DFT results

Q: What does PBEsol on r2SCAN geometries give for Ag dissolved in NbN (niobium mononitride) in P-6m2 (element-rich limits at μi = μi(pure element) or where a vacancy formation energy reaches zero, other compounds neglected) (remark: not checked against measurements; a lower, disordered structure isn't counted; this route is in doubt)?
A: The equilibrium interstitial diffusion activation energy Q in the Nb-rich limit, measured from its lowest-energy site is 9.88 eV and the equilibrium interstitial diffusion activation energy Q in the N-rich limit, measured from its lowest-energy site is 12.54 eV.